Computed values

When the etch step *Ga + *NH2 + HBr(g) → *Ga-Br + NH3(g) (HBr turning NH2 into NH3; once the site has reacted with 2 HBr) on bare (10-10) surface of GaN (0.99 nm² cell) is calculated with r2SCAN+rVV10, the change in the cell's outward dipole (after the step, with any gaseous product gone, from the surface before the step) is -0.04 e Å.
When an In atom (bonded to 5 O; 3.62 Å from the defect) at an O vacancy holding one H (charge +1; as H on metal; the missing O was bonded to 2 In and 1 Ga; nearest metals Ga at 1.8 Å, In at 2.5 Å, In at 2.5 Å, Zn at 3.2 Å and In at 3.6 Å) in a-InGaZnO (In:Ga:Zn = 5:1:6) is calculated with r2SCAN (remark: not checked against measurements; a learned potential made the glass; without the cell's charged background, about 0.2 eV higher per unit of positive charge; with the core hole its sign may differ), the initial-state In 1s binding-energy shift (relative to its element's mean in the defect-free film) is 0.09 eV and the initial-state In 1s binding-energy shift (relative to the same atom without the defect) is 0.02 eV.
When the reaction B-C + HBr → B-Br + H-C of one molecule with one B-C bond in SiBCN (amorphous, 8 at% H, model formula Si28B24N54C8H10) (at one 1.63 Å bond picked for a low transition state, with the attacked B bonded to 2 N and 1 C, and the leaving C to 3 B and 1 Si at angles of 99°, 117° and 120° to the bond) is calculated with PBE0-D3(BJ) on r2SCAN+rVV10 geometries (remark: the glass is a bond-switching model; this glass's gap and easiest reactions may be those of defects), the calculated gap of the cell at Γ (before the molecule comes) is 4.09 eV.
We ran r2SCAN on GaSb (F-43m) (in tension along [211], other stresses relaxed) and found that its transverse strain (along [01-1], at 15% tensile strain) is -2.6 %, its transverse strain (along [01-1], at 17.5% tensile strain) is -2.8 %, its transverse strain (along [01-1], at 19.1% tensile strain) is -2.9 %, its transverse strain (along [01-1], at 20% tensile strain) is -2.9 %, its transverse strain (along [01-1], at 21.2% tensile strain) is -3.0 % and its transverse strain (along [01-1], at 22.5% tensile strain) is -2.9 %.
When EtOH adsorbed on InP(100)-(2×2), ending in P dimers with one H each (coverage 0.72 per nm², intact) is calculated with r2SCAN+rVV10, the deformation energy of the surface is 0.04 eV, the deformation energy of the adsorbate is 0.01 eV, the interaction energy of the deformed adsorbate and surface is -0.63 eV and the nonlocal dispersion term of the adsorption energy is -0.22 eV.
When subsurface interstitial N under the Cu(110) surface (1.8 N atoms/nm², most stable site 2.15 to 4.3 Å deep) is calculated with rev-vdW-DF2, the height of N above the clean surface's top atoms is -3.68 Å, the distance from N to the nearest Cu is 1.92 Å and the Bader charge of N is -1.11 e.
When an O atom (bonded to 4 In; 2.97 Å from the defect) at an O vacancy holding two H (charge +2; as one H on metal and a hydroxyl; the missing O was bonded to 2 In and 1 Ga; nearest metals Ga at 1.9 Å, In at 2.2 Å, In at 2.2 Å, In at 3.4 Å and In at 3.7 Å) in a-In-Ga-O (cation ratio In:Ga = 2:1) is calculated with r2SCAN (remark: such values missed their lab check; a learned potential made the glass), the quadrupole coupling C_Q of ¹⁷O is -1.80 MHz and the field-gradient asymmetry η is 0.67.
We ran r2SCAN on substitutional carbon on the aluminum site (CAl) in alpha-Al2O3 (R-3c) (net spin 0 μB at charge -1 and 1 μB at charge -2, in a metastable form at charge -1) (remark: it has rearranged away from the named sites; one charge is never the lowest (negative U); one vibration describes it poorly; such barriers missed their lab check, and real ones can be far lower) and found that its classical capture barrier from the configuration-coordinate curves (electron capture at charge -1) is 0.04 eV, its Marcus capture barrier (electron capture at charge -1) is 0.01 eV and its Marcus capture barrier (hole capture at charge -2) is 0.64 eV.
When the reaction of aqueous HF plus H3O⁺ that breaks the Hf–N bond in a HfF3-NHHf(OH)3 cluster representing the oxidized surface of hafnium nitride (3 further explicit waters, etchant at 1 mol/L, its parts already together, a path on which the metal first binds the new group) is calculated with ωB97M-V/SMD//B3LYP-D4 (remark: this method missed its lab check; the metal has fewer neighbors than in many solids, so may react far more easily than its film; the metal may hold too few waters; ωB97M-V's barriers on metals are below measured ones; forms with a further bridge, which can be much lower, were left out), the gas-phase electronic part of the Gibbs energy barrier at 25 °C is -13.2 kJ/mol, the continuum solvation part of the Gibbs energy barrier at 25 °C is 73.4 kJ/mol, the zero-point part of the Gibbs energy barrier at 25 °C is -8.7 kJ/mol, the thermal enthalpy part of the Gibbs energy barrier at 25 °C is 2.3 kJ/mol and the entropic (-TΔS) part of the Gibbs energy barrier at 25 °C is -5.1 kJ/mol.
When the reaction TaF5* → TaF4* + F* on Al-terminated Al3Ta(110) precovered with 5.0 C2H5 per nm² (1.4 nm² cell) is calculated with harmonic transition-state theory on RPBE//rev-vdW-DF2 (remark: the layer rearranges into a higher form than its reference, and a lower one may exist; may be too fast, as any rise to the separated fragments isn't counted), the log10 of the reaction probability per collision from the gas (300 °C, if the layer doesn't block it) is -18.5.
When O vacancy near the amorphous Al2O3/amorphous SiO2 interface (5.2 Å into the amorphous Al2O3 from interface 1) is calculated with r2SCAN (remark: one site in one model; one charge is only metastable; the glass itself may hold the carrier; includes a wider rearrangement of the stack; the carrier is trapped on other atoms nearby; the same calculation in HSE06 missed its lab check), the transition level above valence band of amorphous Al2O3 (0/-1) is 4.61 eV.
When a vacancy on the Ga site near the interface of Al2SiO5 and GaN (0001) (6.1 Å into the GaN from interface 1, the Ga face, (0001), of GaN against Al2SiO5, at a site bonded to 4 N, Fermi level at the VBM of GaN, against α-Ga) is calculated with r2SCAN (remark: one site in one model; a broken-symmetry spin state; not checked against measurements), the formation energy (charge +1) is 7.34 eV.
We ran r2SCAN ΔSCF on an O atom (neighbours Ga at 1.89 Å (which has 5 O), Zn at 1.90 Å (4 O), Zn at 1.91 Å (5 O); 3.95 Å from the defect) at an O vacancy (charge 0; the missing O was bonded to 1 In and 3 Zn; nearest metals Zn at 1.5 Å, In at 1.9 Å, Zn at 2.3 Å, Zn at 2.5 Å and Zn at 3.7 Å) in a-InGaZnO (In:Ga:Zn = 2:1:2) (remark: not checked against measurements; a learned potential made the glass) and found that its core-level O 1s binding-energy shift (relative to its element's mean in the defect-free film) is -0.43 eV.
We ran PBE0-D3(BJ)/SMD//B3LYP-D4 on Sn–N bond scission by HF(aq) in the Sn(OH)3-NHSn(OH)3 cluster model of an oxidized Sn nitride surface (3 further explicit waters, etchant at 1 mol/L, a path on which the metal first binds the new group) (remark: this method missed its lab check; includes the metal's uptake of water; the metal may hold too few waters; forms with a further bridge, which can be much lower, were left out) and found that its Gibbs energy of the intermediate relative to the separated reactants (with the bond whole and a new group other than water on the metal, 25 °C) is -114.3 kJ/mol, its Gibbs energy of the second transition state relative to the separated reactants (Sn-N breaks and H transfer, 25 °C) is -46.4 kJ/mol and its Gibbs energy of the product complex relative to the separated reactants (25 °C) is -122.4 kJ/mol.
We ran RPBE on r2SCAN geometries on interstitial Zn in Ta4N3 (I4/mmm) (vacancy-ordered rock-salt structure) (remark: not checked against measurements) and found that its solution energy (against bulk Zn) is 4.35 eV.
We ran HSE06 on substitutional carbon on the oxygen site (CO) in monoclinic O2Zr (P2_1/c) (on the O site with 3 Zr neighbours at a mean 2.09 Å, net spin 1 μB at charge +1 and 0 μB at charge 0, in a metastable form at charge 0) (remark: one charge is never the lowest (negative U); such values missed their lab check) and found that its emission width at 0 K (electron capture at charge +1) is 0.53 eV.
We ran HSE06 on substitutional gold on the aluminum site (AuAl) in Al4AsSb3 (P-43m) (an ordered alloy) and found that its emission width at 300 K (hole capture at charge -2) is 0.19 eV.
When Co solute atom at a CSL interface of Mo(110) and Ru(0001) (one solute atom per 1.05 nm², matched at 15:16 surface cells, rotated by 24.7°, Ru strained by 3% and 0.9%) is calculated with r2SCAN (remark: not checked against measurements; an idealized interface, with no sites tried inside the Ru), the free-surface segregation energy from a substitutional site in bulk Mo (negative if bound) (solute on the Mo fracture surface) is -0.46 eV.
When the dissociation of adsorbed CH3OH into adsorbed CH3O and H on Cl-precovered Ru(0001) (5.9 Cl atoms per nm²) (1.02 nm² cell) is calculated with RPBE//rev-vdW-DF2 (remark: not checked against measurements), the reaction energy (each species adsorbed separately) is 0.27 eV.
When cleavage through a sheet of interstitial F in the (111) plane of Rh (Fm-3m) (4.0 F per nm² or 1 per 4 primitive cells of the plane, neutral cell, cut between atomic planes 2.19 Å apart) is calculated with r2SCAN (remark: r2SCAN probably overstates the clean faces' magnetism), the rigid separation energy (at a rigid opening of 2.2 Å) is 1.995 J/m² and the rigid separation energy (rigidly separated, far apart) is 2.126 J/m².
When SiBr3I(ads) → SiBr2I(ads) + Br(ads) on HfSi(210) (Si termination, b < c < a setting) is calculated with RPBE//rev-vdW-DF2 (remark: an adsorbate has partly split; a pose with a barely broken bond is lower; a lower path, on which other bonds change too, may exist; the barrier may be too low, as DFT didn't follow the whole path; it probably has a faster way to split), the activation barrier from the adsorbed reactant is 0.27 eV.
When one H2O molecule in amorphous phase of Na2Si2O5 (at one cell's lowest site, centred 1.42 Å from the nearest atom of the undisturbed glass, closest contact H to O 1.56 Å, at rest) is calculated with r2SCAN+rVV10 (remark: a learned potential made the glass; bonds of the glass change; for the intact gas, which may also react with the glass), the harmonic wavenumber of the guest with the glass held still (7th highest mode) is 310 cm-1, the harmonic wavenumber of the guest with the glass held still (8th highest mode) is 270 cm-1 and the harmonic wavenumber of the guest with the glass held still (9th highest mode) is 240 cm-1.
When one carbon atom introduced into the amorphous W36Si14N50 structure (in one cell, at the most stable site, with nearby atoms Si 1.82, W 2.19, W 2.20, W 2.31, W 2.45, W 2.71 Å away, without zero-point energy) is calculated with RPBE on rescaled r2SCAN geometries (remark: not checked against measurements; the glass itself settled at a site, which makes this unsure; a cell of the glass isn't fully settled; a learned potential made the glass), the solution energy at the most stable site (per atom, from diamond) is 0.19 eV.
When an In atom (bonded to 3 Cl, and to O of the surface) of intact adsorbed InCl3 on α-cristobalite SiO2(101) with 2.4 OSiMe3 and 2.4 OH per nm² (coverage 0.61 per nm²) is calculated with HSE06 ΔSCF on r2SCAN+rVV10 geometries (remark: not checked against measurements; one of several forms of this termination), the core-level In 3d5/2 binding-energy shift (relative to In bonded to 3 Cl in gaseous InCl3) is -2.21 eV.